Calculated properties

[PET-MAD, anharmonic (SCPH), static frequency at 300 K (on a structure that the potential relaxed and DFT didn't)] CsF (Fm-3m, No. 225), temperature: 300: static frequency of the lowest optical mode at Γ at 300 K by SCPH in a learned potential = 114 cm⁻¹
[PET-OMAD, anharmonic (SCPH), static frequency at 300 K, on a structure that the potential relaxed and DFT didn't] ZrGe (Cmcm, No. 63), temperature: 300: static frequency of the lowest optical mode at Γ at 300 K by SCPH in a learned potential = 103 cm⁻¹
[PET-MAD, anharmonic (SCPH), static frequency at 300 K, on a structure that the potential relaxed and DFT didn't] Ta2O5 (I4_1/amd, No. 141), temperature: 300: static frequency of the lowest optical mode at Γ at 300 K by SCPH in a learned potential = 31 cm⁻¹
[PET-OMAD, anharmonic (SCPH), static frequency at 300 K, on a structure that the potential relaxed and DFT didn't] BaPdH3 (Pm-3m), temperature: 300: static frequency of the lowest optical mode at Γ at 300 K by SCPH in a learned potential = 110 cm⁻¹
[PET-OMat, anharmonic (SCPH), static frequency at 300 K, on a structure that the potential relaxed and DFT didn't] MgNi6CdN2 (Fm-3m), temperature: 300: static frequency of the lowest optical mode at Γ at 300 K by SCPH in a learned potential = 79 cm⁻¹
[PET-OMAD, anharmonic (SCPH), static frequency at 300 K (on a structure that the potential relaxed and DFT didn't)] Cs3Bi (Fm-3m, No. 225), temperature: 300: static frequency of the lowest optical mode at Γ at 300 K by SCPH in a learned potential = 37 cm⁻¹
[PET-OMAD, anharmonic (SCPH), static frequency at 300 K (on a structure that the potential relaxed and DFT didn't)] Cs2RbKO4 (P-6m2, No. 187), temperature: 300: static frequency of the lowest optical mode at Γ at 300 K by SCPH in a learned potential = 37 cm⁻¹
[PET-MAD, anharmonic (SCPH), static frequency at 300 K, on a structure that the potential relaxed and DFT didn't] CsTi2O3F3 (R3m, No. 160), temperature: 300: static frequency of the lowest optical mode at Γ at 300 K by SCPH in a learned potential = 56 cm⁻¹